Computed values

triclinic ordered MoS1.5Te0.25Se0.25 [P1, No. 1] by r2SCAN0 (remark: doubtful: it includes the strain energy of another functional's geometry) → E_mix (ref. Mo2S3Te and Mo2S3Se, both Cm) -0.264 meV/atom